Calculated properties

Crystal	Symmetry	expt.	Theory	Result
Pd4Au	Immm	-	r²SCAN	mass per unit volume 13.37 g/cc; formation energy ΔEcp relative to the most competing phases 13 meV atom⁻¹; energy of cohesion 4.00 eV/atom; Fermi-level density of states 1.26 per eV per atom
Mo2B	Cmcm	Mo2B (tetragonal, I4/mcm): density 9.26 g/cm³	r²SCAN	mass per unit volume 9.24 g/cc; formation energy ΔEcp relative to the most competing phases 19 meV atom⁻¹; energy of cohesion 6.13 eV/atom; Fermi-level density of states 0.38 per eV per atom
PbCl2-type SnCl2	-	density 3.95 g/cm³ (given as specific gravity), cohesive energy 870.6 kJ/mol (atomisation enthalpy at 298 K)	r2SCAN+rVV10	mass per unit volume 4.01 g/cc; formation energy ΔEcp relative to the most competing phases -238 meV atom⁻¹; energy of cohesion 3.22 eV/atom
FePd7	Fm-3m	-	r²SCAN	mass per unit volume 11.33 g/cc; formation energy ΔEcp relative to the most competing phases 38 meV atom⁻¹; energy of cohesion 4.24 eV/atom; Fermi-level density of states 1.03 per eV per atom
MnCo4Sn6	Cm	-	r²SCAN	mass per unit volume 8.31 g/cc; formation energy ΔEcp relative to the most competing phases 124 meV atom⁻¹; energy of cohesion 3.71 eV/atom; Fermi-level density of states 0.43 per eV per atom
Cu16Fe8RhSi7Se32	C2	-	r²SCAN	mass per unit volume 5.29 g/cc; formation energy ΔEcp relative to the most competing phases 57 meV atom⁻¹; energy of cohesion 3.77 eV/atom; Fermi-level density of states 0.00 per eV per atom
Ca7Sn16IrO32	P1	-	r²SCAN	mass per unit volume 5.62 g/cc; formation energy ΔEcp relative to the most competing phases 177 meV atom⁻¹; energy of cohesion 4.89 eV/atom
CdI2-type HfTe2	-	-	r²SCAN	mass per unit volume 7.38 g/cc; energy of cohesion 4.63 eV/atom; Fermi-level density of states 0.076 per eV per atom
monoclinic Y2O3	-	density 5.41 g/cm³ (monoclinic, theoretical (X-ray) density); Y2O3 (cubic, Ia-3): cohesive energy 7.2726 eV per atom (0 K)	r²SCAN	mass per unit volume 5.45 g/cc; formation energy ΔEcp relative to the most competing phases 34 meV atom⁻¹; energy of cohesion 7.19 eV/atom
La7LuInAl7O24	P1	-	r²SCAN	mass per unit volume 6.79 g/cc; formation energy ΔEcp relative to the most competing phases 52 meV atom⁻¹; energy of cohesion 6.66 eV/atom
Cu2MgSiSe3S	Cm	-	r2SCAN+rVV10	mass per unit volume 4.48 g/cc; formation energy ΔEcp relative to the most competing phases 26 meV atom⁻¹; energy of cohesion 3.94 eV/atom
TiBe8Sn7As16	I-4	-	r2SCANh	mass per unit volume 5.10 g/cc; formation energy ΔEcp relative to the most competing phases 40 meV atom⁻¹
La4O	Pm-3m	-	r2SCAN+rVV10	mass per unit volume 6.88 g/cc; formation energy ΔEcp relative to the most competing phases 18 meV atom⁻¹; energy of cohesion 5.19 eV/atom; Fermi-level density of states 1.07 per eV per atom
MoNiP2	P63/mmc	-	r²SCAN	mass per unit volume 6.72 g/cc; formation energy ΔEcp relative to the most competing phases -30 meV atom⁻¹; energy of cohesion 4.89 eV/atom; Fermi-level density of states 0.26 per eV per atom
Hf2B3	Cmcm	-	LDA	mass per unit volume 12.16 g/cc; formation energy ΔEcp relative to the most competing phases 22 meV atom⁻¹; Fermi-level density of states 0.32 per eV per atom
antiperovskite Sr3PbO	Pm-3m	-	r²SCAN	mass per unit volume 5.85 g/cc; formation energy ΔEcp relative to the most competing phases -46 meV atom⁻¹; energy of cohesion 3.87 eV/atom